First-principles data

* Ag5Te3 (space group I4/mcm): r2SCAN+rVV10 bulk modulus B 42 GPa